DFT results

LiAgPbSnS$_2$Se$_2$ (P1, No. 1) by SevenNet-0 (machine-learned potential) → VRH shear modulus G 7.97 GPa, Young's modulus (Voigt–Reuss–Hill average) 21.00 GPa, maximum zone-centre phonon frequency ω$_{max}$ of the modelled cell 303.1 1/cm, formation energy referenced to the C2 phases of Li$_2$PbSnS$_2$Se$_2$ and Ag$_2$PbSnS$_2$Se$_2$ 1.777 meV per atom, Poisson's ratio ν$_H$ in the Hill approximation 0.317, polycrystalline longitudinal elastic wave velocity v$_l$ 2.393 km/s
Sc3RuAg2 (P4/mmm), on the lattice of Sc3RuPt2 by PBEsol → DOS near E$_F$ (about ±0.2 eV) 0.638 states/eV per atom, direction-averaged Drude plasma frequency 5.207 eV, ω$_p$ (basal plane) 4.990 eV, free-carrier plasma energy in the c direction 5.616 eV, product of resistivity and electron mean free path, averaged over directions 9.739 10⁻¹⁶ Ω m², bulk resistivity × MFP, basal plane 10.35 10⁻¹⁶ Ω m²
MgCd$_3$S$_2$Te$_2$ (Fmm2, No. 42) by r2SCAN → V/N 29 Å3/atom
Te$_4$AsP$_3$Se$_2$ (Cm, No. 8) by DD-PBE0 → calculated lowest direct band-gap energy E$_{dir}$ 0.643 eV
lithium radium antimonide Li$_4$RaSb$_2$ (R-3m, No. 166), ε$_{biax}$ = +0.5% in the (0001) plane by HSE06 → frequency of the lowest Γ-point optical mode (negative values denote imaginary frequencies) 59.49 1/cm
Hf-W compound Hf$_4$W (I4/m, No. 87) by PBEsol → B$_0$ 119 GPa
La$_4$AsPBr$_4$ (C2/m, No. 12) by rVV10 (remark: without LO-TO splitting) → highest optical phonon frequency at Γ 256 1/cm
MnRuAl (P4/nmm), on the lattice of MnFeAl by PET-OMat-S (machine-learned potential) → frequency of the lowest Γ-point optical mode (negative values denote imaginary frequencies) 162.9 1/cm
Ga-Al-Bi compound Ga$_2$Al$_3$Bi$_5$ (I-4m2, No. 119) by LDA → heat of formation 0.1 eV per atom
TiCo2Pt (P4/mmm) by WC → total magnetic moment per atom 0.4 μB/atom
indium gallium aluminum antimonide In$_3$GaAl$_2$Sb$_6$ (P-4m2, No. 115) by PBEsol → Debye temperature Θ$_D$ from the average sound velocity 227.4 K
Cu2YGaS4 (I-4), on the lattice of Cu2InGaS4 by r2SCAN → calculated energy band gap 1.8 eV
strontium calcium gallium arsenide Sr$_5$CaGa$_4$As$_8$ (C2, No. 5) by PBEsol → V/N 26 Å3/atom
wurtzite AlSb (P6$_3$mc, No. 186) by PBEsol → calculated lowest direct band-gap energy E$_{dir}$ 0.971 eV; vs experimental value: AlSb (zincblende, F-43m): smallest direct gap 2.3 eV (295 K, critical point E0, electroreflectance)
Ca-Bi compound CaBi (P6$_3$/mmc, No. 194), ε$_{biax}$ = +1.6% in the (0001) plane by PBEsol (remark: doubtful) → strain energy 4.369 meV per atom
Cr4C5 (I4/m) by PBEsol → frequency of the lowest Γ-point optical mode (negative values denote imaginary frequencies) 46.74 1/cm